Relaxed structures from a DFT study of TaI5 adsorbed on Si-terminated TaSi2(10-12) precovered with 11.8 Si per nm²

They can include metastable forms and reference structures, such as a clean host or a free molecule. Learned potentials proposed many of the starting structures, and made any amorphous part.

A slab (I5Si78Ta28, net moment 0.3 μB), relaxed in rev-vdW-DF2 with the first 45 atoms held:
111
Lattice="14.3049 0 0 -4.6427 10.6756 0 0 0 27.5" pbc="T T F"
Si 10.787 1.638 6
Si 6.519 2.264 6.038
Si -0.298 5.197 6
Si 9.74 5.822 6.038
Si 2.923 8.755 6
Si -1.344 9.381 6.038
Si 13.721 0.529 6.488
Si 2.636 4.087 6.488
Si 5.857 7.646 6.488
Ta 8.317 0.564 6.88
Si 4.068 1.101 6.86
Ta 11.538 4.123 6.88
Si 7.289 4.66 6.86
Ta 0.454 7.681 6.88
Si 10.509 8.218 6.86
Ta 0.257 3.004 7.31
Ta 3.478 6.563 7.31
Ta 6.698 10.121 7.31
Ta 1.67 0.107 7.74
Ta 4.891 3.665 7.74
Ta 8.112 7.224 7.74
Si 9.069 3.049 7.759
Si -2.015 6.607 7.759
Si 1.205 10.166 7.759
Si 12.182 1.921 8.132
Si 1.098 5.48 8.132
Si 4.319 9.038 8.132
Si 6.761 2.045 8.581
Si 2.493 2.671 8.62
Si 9.981 5.604 8.581
Si 5.714 6.229 8.62
Si -1.103 9.162 8.581
Si 8.935 9.788 8.62
Si 9.695 0.936 9.069
Si -1.389 4.494 9.069
Si 1.831 8.053 9.069
Si 0.042 1.508 9.442
Si 3.263 5.067 9.442
Si 6.483 8.625 9.442
Ta 4.291 0.971 9.461
Ta 7.512 4.53 9.461
Ta 10.733 8.088 9.461
Ta 10.536 3.411 9.891
Ta -0.548 6.97 9.891
Ta 2.672 10.528 9.891
Ta 11.935 0.516 10.339
Si 5.046 3.462 10.305
Si 8.258 7.009 10.31
Ta 4.079 7.636 10.334
Si -2.82 10.557 10.285
Ta 0.863 4.075 10.36
Si 8.179 2.286 10.705
Si 11.385 5.864 10.686
Si 0.303 9.409 10.682
Si 2.755 2.475 11.142
Si 9.199 9.612 11.149
Si 12.788 3.086 11.183
Si 5.977 6.041 11.156
Si 4.902 10.125 11.172
Si 1.676 6.636 11.271
Si 5.684 1.344 11.63
Si 8.902 4.881 11.648
Si -2.161 8.418 11.644
Ta 0.333 1.395 12.031
Ta 3.522 4.929 12.048
Si 10.33 1.945 12.109
Si -0.742 5.483 12.115
Ta 6.783 8.514 12.144
Si 2.438 9.032 12.085
Ta 3.252 0.239 12.364
Ta 6.539 3.796 12.382
Ta 9.713 7.387 12.409
Ta 7.854 0.892 12.926
Ta 11.118 4.462 12.855
Si 4.105 7.355 12.932
Ta 0.022 8.033 12.93
Si 12.11 0.38 12.955
Si 1.169 3.866 12.998
Si 4.24 2.644 13.252
Si -3.568 9.78 13.268
Si 7.413 6.192 13.369
Si 5.308 10.256 13.637
Si 0.869 10.428 13.6
Si 12.95 2.686 13.653
Si 8.949 3.248 13.706
Si -2.422 6.851 13.703
Si 5.206 5.214 14.093
Si 8.589 9.035 14.132
Si 1.932 1.718 14.188
Si 2.202 7.986 14.436
Si 0.17 5.805 14.475
Si 2.502 5.665 14.564
Si 9.474 6.11 14.635
Si 5.79 7.703 14.581
Si 13.969 0.681 14.771
Si 6.903 2.956 14.836
Si -1.304 9.806 14.789
Si -1.72 4.405 15.182
Si 3.612 9.653 15.355
Si 6.699 0.726 15.457
Si 3.809 2.347 15.577
Si 10.202 4.145 15.639
Si -1.243 7.577 15.575
Si 4.029 4.637 16.019
Si 4.593 0.315 16.559
I 8.315 8.317 16.724
I 10.672 0.777 16.851
Ta 5.429 8.789 16.998
I 5.382 5.821 17.852
I 2.856 8.595 18.092
I 6.315 8.825 19.675

A slab (I5Si78Ta28), relaxed in rev-vdW-DF2 with the first 45 atoms held:
111
Lattice="14.3049 0 0 -4.6427 10.6756 0 0 0 27.5" pbc="T T F"
Si 10.787 1.638 6
Si 6.519 2.264 6.038
Si -0.298 5.197 6
Si 9.74 5.822 6.038
Si 2.923 8.755 6
Si -1.344 9.381 6.038
Si 13.721 0.529 6.488
Si 2.636 4.087 6.488
Si 5.857 7.646 6.488
Ta 8.317 0.564 6.88
Si 4.068 1.101 6.86
Ta 11.538 4.123 6.88
Si 7.289 4.66 6.86
Ta 0.454 7.681 6.88
Si 10.509 8.218 6.86
Ta 0.257 3.004 7.31
Ta 3.478 6.563 7.31
Ta 6.698 10.121 7.31
Ta 1.67 0.107 7.74
Ta 4.891 3.665 7.74
Ta 8.112 7.224 7.74
Si 9.069 3.049 7.759
Si -2.015 6.607 7.759
Si 1.205 10.166 7.759
Si 12.182 1.921 8.132
Si 1.098 5.48 8.132
Si 4.319 9.038 8.132
Si 6.761 2.045 8.581
Si 2.493 2.671 8.62
Si 9.981 5.604 8.581
Si 5.714 6.229 8.62
Si -1.103 9.162 8.581
Si 8.935 9.788 8.62
Si 9.695 0.936 9.069
Si -1.389 4.494 9.069
Si 1.831 8.053 9.069
Si 0.042 1.508 9.442
Si 3.263 5.067 9.442
Si 6.483 8.625 9.442
Ta 4.291 0.971 9.461
Ta 7.512 4.53 9.461
Ta 10.733 8.088 9.461
Ta 10.536 3.411 9.891
Ta -0.548 6.97 9.891
Ta 2.672 10.528 9.891
Ta 11.938 0.513 10.348
Si 5.057 3.463 10.3
Si 8.253 7.008 10.293
Ta 4.079 7.633 10.326
Si -2.827 10.564 10.295
Ta 0.863 4.071 10.352
Si 8.182 2.298 10.7
Si 11.371 5.866 10.683
Si 0.303 9.41 10.696
Si 2.772 2.473 11.145
Si 5.972 6.023 11.145
Si 9.192 9.594 11.133
Si 12.784 3.103 11.216
Si 4.893 10.149 11.166
Si 1.688 6.633 11.279
Si 5.672 1.344 11.641
Si -2.162 8.434 11.646
Si 8.898 4.886 11.66
Ta 3.563 4.96 12.022
Ta 6.751 8.499 12.041
Ta 0.316 1.404 12.051
Si 10.363 1.926 12.111
Si -0.748 5.499 12.116
Si 2.471 9.009 12.106
Ta 3.239 0.23 12.416
Ta 6.523 3.804 12.399
Ta 9.678 7.386 12.4
Ta 7.851 0.899 12.896
Si 1.254 3.863 12.949
Ta 11.114 4.477 12.875
Si 12.108 0.278 13.001
Si 4.273 7.388 12.961
Ta 0.047 8.034 12.963
Si 4.215 2.666 13.254
Si 7.376 6.212 13.301
Si -3.706 9.727 13.302
Si 8.933 3.215 13.625
Si 5.268 10.196 13.626
Si 0.885 10.44 13.563
Si 12.863 2.592 13.68
Si -2.454 6.891 13.658
Si 1.868 1.715 14.179
Si 5.18 5.142 14.242
Si 8.3 8.809 14.245
Si 0.227 5.611 14.414
Si 2.594 5.717 14.501
Si 2.294 8.116 14.534
Si 6.011 7.694 14.725
Si 9.45 6.315 14.798
Si -1.622 9.79 14.759
Si 13.912 0.485 14.853
Si 6.936 3.074 14.894
Si -1.782 4.293 15.243
Si 6.77 0.784 15.389
Si -1.031 7.527 15.387
Si 3.55 2.735 15.546
Si 3.788 9.781 15.493
Si 10.048 4.147 15.569
Si 4.567 0.668 16.263
Si 3.971 4.958 16.353
I 10.164 7.658 17.007
Ta -1.296 9.217 17.32
I 1.349 7.996 17.391
I 1.427 0.496 17.78
I 4.998 0.615 18.871
I -1.701 7.939 19.701

A slab (I5Si78Ta28), relaxed in rev-vdW-DF2 with the first 45 atoms held:
111
Lattice="14.3049 0 0 -4.6427 10.6756 0 0 0 27.5" pbc="T T F"
Si 10.787 1.638 6
Si 6.519 2.264 6.038
Si -0.298 5.197 6
Si 9.74 5.822 6.038
Si 2.923 8.755 6
Si -1.344 9.381 6.038
Si 13.721 0.529 6.488
Si 2.636 4.087 6.488
Si 5.857 7.646 6.488
Ta 8.317 0.564 6.88
Si 4.068 1.101 6.86
Ta 11.538 4.123 6.88
Si 7.289 4.66 6.86
Ta 0.454 7.681 6.88
Si 10.509 8.218 6.86
Ta 0.257 3.004 7.31
Ta 3.478 6.563 7.31
Ta 6.698 10.121 7.31
Ta 1.67 0.107 7.74
Ta 4.891 3.665 7.74
Ta 8.112 7.224 7.74
Si 9.069 3.049 7.759
Si -2.015 6.607 7.759
Si 1.205 10.166 7.759
Si 12.182 1.921 8.132
Si 1.098 5.48 8.132
Si 4.319 9.038 8.132
Si 6.761 2.045 8.581
Si 2.493 2.671 8.62
Si 9.981 5.604 8.581
Si 5.714 6.229 8.62
Si -1.103 9.162 8.581
Si 8.935 9.788 8.62
Si 9.695 0.936 9.069
Si -1.389 4.494 9.069
Si 1.831 8.053 9.069
Si 0.042 1.508 9.442
Si 3.263 5.067 9.442
Si 6.483 8.625 9.442
Ta 4.291 0.971 9.461
Ta 7.512 4.53 9.461
Ta 10.733 8.088 9.461
Ta 10.536 3.411 9.891
Ta -0.548 6.97 9.891
Ta 2.672 10.528 9.891
Ta 11.943 0.517 10.33
Si 5.058 3.461 10.318
Si 8.251 7.012 10.316
Ta 4.078 7.631 10.307
Si -2.825 10.55 10.292
Ta 0.865 4.085 10.357
Si 8.175 2.298 10.704
Si 11.387 5.875 10.671
Si 0.306 9.413 10.688
Si 2.754 2.466 11.152
Si 12.789 3.079 11.18
Si 5.964 6.014 11.16
Si 9.177 9.598 11.152
Si 4.91 10.164 11.193
Si 1.691 6.643 11.257
Si 5.669 1.338 11.669
Si 8.884 4.895 11.667
Si -2.197 8.395 11.681
Ta 0.337 1.413 12.027
Ta 3.543 4.944 12.03
Si 10.335 1.909 12.138
Si -0.758 5.497 12.115
Ta 6.72 8.506 12.144
Si 2.475 9.029 12.093
Ta 3.241 0.206 12.37
Ta 9.683 7.389 12.438
Ta 6.521 3.787 12.477
Ta 11.134 4.45 12.773
Ta 7.898 0.885 12.857
Si 4.205 7.37 12.889
Ta 0.038 8.028 12.889
Si 12.067 0.296 12.972
Si 1.185 3.861 12.984
Si 4.192 2.638 13.222
Si -3.694 9.777 13.216
Si 7.425 6.17 13.314
Si 12.843 2.612 13.65
Si 0.925 10.401 13.633
Si 8.948 3.255 13.677
Si -2.516 6.812 13.788
Si 5.153 10.086 13.827
Si 1.949 1.646 14.221
Si 5.108 5.241 14.279
Si 2.212 7.635 14.308
Si 8.439 8.922 14.304
Si 0.156 5.896 14.489
Si 2.477 5.225 14.628
Si 13.933 0.67 14.716
Si 5.998 7.658 14.689
Si 6.892 2.78 14.848
Si -1.171 9.766 14.757
Si 9.129 6.516 15.007
Si -1.847 4.449 15.117
Si 6.98 0.504 15.419
Si 10.057 4.35 15.512
Si 3.79 2.527 15.553
Si -1.245 7.561 15.61
Si 3.552 9.125 15.675
Si 4.734 0.439 16.31
Si 3.926 4.739 16.409
I 6.45 10.609 16.577
Ta 7.757 8.076 16.754
I 10.29 9.032 17.21
I 7.132 5.435 17.344
I 3.298 8.213 18.005
I 7.252 8.449 19.434

A slab (I5Si78Ta28), relaxed in rev-vdW-DF2 with the first 45 atoms held:
111
Lattice="14.3049 0 0 -4.6427 10.6756 0 0 0 27.5" pbc="T T F"
Si 10.787 1.638 6
Si 6.519 2.264 6.038
Si -0.298 5.197 6
Si 9.74 5.822 6.038
Si 2.923 8.755 6
Si -1.344 9.381 6.038
Si 13.721 0.529 6.488
Si 2.636 4.087 6.488
Si 5.857 7.646 6.488
Ta 8.317 0.564 6.88
Si 4.068 1.101 6.86
Ta 11.538 4.123 6.88
Si 7.289 4.66 6.86
Ta 0.454 7.681 6.88
Si 10.509 8.218 6.86
Ta 0.257 3.004 7.31
Ta 3.478 6.563 7.31
Ta 6.698 10.121 7.31
Ta 1.67 0.107 7.74
Ta 4.891 3.665 7.74
Ta 8.112 7.224 7.74
Si 9.069 3.049 7.759
Si -2.015 6.607 7.759
Si 1.205 10.166 7.759
Si 12.182 1.921 8.132
Si 1.098 5.48 8.132
Si 4.319 9.038 8.132
Si 6.761 2.045 8.581
Si 2.493 2.671 8.62
Si 9.981 5.604 8.581
Si 5.714 6.229 8.62
Si -1.103 9.162 8.581
Si 8.935 9.788 8.62
Si 9.695 0.936 9.069
Si -1.389 4.494 9.069
Si 1.831 8.053 9.069
Si 0.042 1.508 9.442
Si 3.263 5.067 9.442
Si 6.483 8.625 9.442
Ta 4.291 0.971 9.461
Ta 7.512 4.53 9.461
Ta 10.733 8.088 9.461
Ta 10.536 3.411 9.891
Ta -0.548 6.97 9.891
Ta 2.672 10.528 9.891
Ta 11.935 0.521 10.344
Si 5.053 3.462 10.312
Si 8.245 7 10.286
Ta 4.079 7.629 10.31
Si -2.819 10.561 10.294
Ta 0.859 4.083 10.351
Si 8.183 2.292 10.732
Si 11.383 5.868 10.673
Si 0.303 9.406 10.696
Si 5.967 6.019 11.139
Si 9.196 9.609 11.133
Si 2.751 2.475 11.159
Si 12.785 3.107 11.196
Si 4.902 10.129 11.162
Si 1.683 6.637 11.274
Si 5.684 1.338 11.659
Si 8.877 4.885 11.654
Si -2.165 8.425 11.654
Ta 0.32 1.409 12.046
Ta 3.546 4.945 12.021
Si -0.747 5.497 12.129
Ta 6.782 8.497 12.078
Si 2.469 9.013 12.091
Si 10.367 1.942 12.155
Ta 9.705 7.387 12.344
Ta 3.245 0.229 12.391
Ta 6.515 3.804 12.439
Ta 11.094 4.499 12.847
Si 4.222 7.363 12.894
Si 12.176 0.309 12.976
Ta 7.862 0.873 12.956
Si 1.192 3.913 12.973
Ta 0.036 8.04 12.951
Si 4.206 2.651 13.238
Si 7.408 6.185 13.306
Si -3.675 9.733 13.267
Si 5.343 10.218 13.59
Si 0.934 10.398 13.608
Si 12.861 2.664 13.655
Si 8.928 3.257 13.729
Si -2.462 6.871 13.717
Si 1.847 1.695 14.182
Si 5.114 5.213 14.24
Si 2.266 7.855 14.382
Si 8.465 8.729 14.357
Si 0.167 5.814 14.493
Si 2.534 5.506 14.631
Si 5.908 7.789 14.634
Si 13.911 0.517 14.788
Si 6.857 2.914 14.841
Si 9.326 6.379 14.754
Si -1.354 9.773 14.764
Si -1.767 4.416 15.165
Si 3.792 9.452 15.284
Si 3.556 2.723 15.508
Si 10.131 4.313 15.605
Si -1.274 7.572 15.605
Si 6.77 0.726 15.652
Si 4.404 0.632 16.173
Si 3.988 4.877 16.411
I 10.616 0.968 16.592
Ta 3.826 10.388 17.698
I 1.9 8.459 17.828
I 3.67 0.395 18.553
I 7.44 1.867 18.879
I 5.355 9.06 19.433
